First-principles data

Within r2SCAN+rVV10, PbSeO3 in P21/m is found to have a magnetic moment per atom of 0.00 μB per atom.